{"formula": "ScGaZnO4", "sg": "R3m", "case": "(11-20) surface, 4.9 Å film", "xc": "HSE03", "calculated smallest direct gap [eV]": 3.827}
{"formula": "SnSi2O6", "sg": "C222", "xc": "GGA-PBEsol", "remark": "doubtful", "hole mass (harmonic mean over directions) [m_e]": 1.854}
{"formula": "AgAuLi7N3", "sg": "R3m", "xc": "PBE+D3", "hole mass (harmonic mean over directions) [m_e]": 1.553}
{"formula": "LuAlO3 (lutetium orthoaluminate)", "sg": "R3c", "xc": "HSE06@PBE", "calculated band gap [eV]": 7.24}